First-principles data

r²SCAN+D4 predicts that CO₂-III in Cmce (+2.25% biaxial strain in the (010) plane, other dimensions held) has a strain energy per atom of 0.883 meV atom⁻¹ and an average in-plane normal stress (+ tensile, − compressive) of 0.391 GPa.